* CsUAuTe3 (Cmcm), biaxially strained by +1.2% in the (010) plane: DFT (PBEsol) D(E) averaged from about 0.4 eV below to about 0.4 eV above EF 1.067 states/eV per atom, spin polarization near EF 99.12 %, largest single-site spin moment (m_max) 2.053 Bohr magnetons, strain energy 1.679 meV/atom, mean in-plane stress σ∥ (positive = tensile) 0.648 GPa
* V3As2 (P4/m): BEEF-vdW D(E) averaged from about 0.4 eV below to about 0.4 eV above EF 0.823 states/eV per atom, spin polarization near EF 10.06 %, largest single-site spin moment (m_max) 1.334 Bohr magnetons
* SrLaZn2Si2 (P-3m1): DFT (PBEsol) D(E) averaged from about 0.4 eV below to about 0.4 eV above EF 0.402 states/eV per atom
* MoSn3Se8 (P3m1), same cell size and shape as MoSn3S8: mTASK (remark: doubtful) D(E) averaged from about 0.4 eV below to about 0.4 eV above EF 0.169 states/eV per atom
* CaCoCu4O6 (Pmm2): PBEsol+SOC D(E) averaged from about 0.4 eV below to about 0.4 eV above EF 0.551 states/eV per atom, largest single-site spin moment (m_max) 2.356 Bohr magnetons, maximum absolute local orbital moment 0.161 Bohr magnetons
* YbFe2Ge2 (I4/mmm), FM state: DFT-LDA D(E) averaged from about 0.4 eV below to about 0.4 eV above EF 2.487 states/eV per atom, spin polarization near EF -17.34 %, largest single-site spin moment (m_max) 1.564 Bohr magnetons
* W2Re2S5Te3 (P3m1), biaxially strained by +1% in the (0001) plane: SCAN+rVV10 D(E) averaged from about 0.4 eV below to about 0.4 eV above EF 0.349 states/eV per atom, strain energy 2.426 meV/atom, mean in-plane stress σ∥ (positive = tensile) 2.024 GPa
* La6SiC2I6 (C2/m), same cell size and shape as Y6SiC2I6: vdW-DF-C09 D(E) averaged from about 0.4 eV below to about 0.4 eV above EF 0.553 states/eV per atom